DFT results

compound & space group & case & method & remark & ⁶⁹Ga nuclear quadrupole coupling eQV_zz/h [MHz] & spin-up minus spin-down electron count in the atom's Voronoi cell [electrons] \\
\hline
wurtzite GaN & - & As$_{N}$–Fe$_{Ga}$, charge -1, spin 2, about C1 symmetry, nucleus: Ga with 4 N at 1.90 to 1.96 Å, 3.26 Å from the atom with the most spin & DD-PBE0 on HSE06 geometries & - & -14.3 & 0.007 \\
β-Ga$_2$O$_3$ & C2/m, no. 12 & Sn$_{Ga}$–V$_{Ga}$, charge -1, spin 1/2, on the Ga site with 4 O at a mean 1.84 Å and the Ga site with 4 O at a mean 1.84 Å, about Cs symmetry, nucleus: Ga with 4 O at 1.83 to 1.86 Å, 3.27 Å from the atom with the most spin, mean of 2 alike & r²SCAN on HSE06 geometries & this charge is never the stable one & 13.4 & -0.001 \\